DFT results

Within TASK, near-interface C_O with added H in a-SiO2/a-InGaZnO4 (model 2) (z = 3.4 Å into amorphous InGaZnO4, with z = 0 at interface 2) (remark: one site in one model; a metastable level in HSE06; the glass itself may hold the carrier; includes a wider rearrangement of the stack; the same calculation in HSE06 missed its lab check) is found to have a +3/+2 CTL referenced to the VBM of amorphous InGaZnO4 of 1.57 eV.

Within TASK, carbon substituting for oxygen together with added hydrogen near the amorphous Al2O3/amorphous InGaZnO4 interface (z = 1.2 Å into amorphous InGaZnO4, with z = 0 at interface 1) (remark: one site in one model; the glass itself may hold the carrier; the passivant doesn't stay bonded at the defect; includes a wider rearrangement of the stack; its depth differs with its charge; the same calculation in HSE06 missed its lab check) is found to have a +5/+1 CTL referenced to the VBM of amorphous InGaZnO4 of 2.31 eV and a +1/-1 CTL referenced to the VBM of amorphous InGaZnO4 of 2.35 eV.